Simulation summary

## CuGaOS [P21/c, no. 14], O vacancy
HSE06 results
transition level above valence band (0/-1): 1.27 eV
transition level below conduction band (0/-1): 0.07 eV

## spinel ZnCr2Se4, (1 0 0) slab, terminated by a half layer of Zn over 2 Se, from the bulk band edges
r²SCAN results
ionization energy: 5.93 eV